Ba₂Ge₂NiP₅ [P-1] by DFT (r2SCAN) -> magnetization M 0.00 Bohr magnetons per atom
Co₂CuPd₃Zn₆ [P-3m1] by DFT-PBEsol -> magnetization M 0.00 Bohr magnetons per atom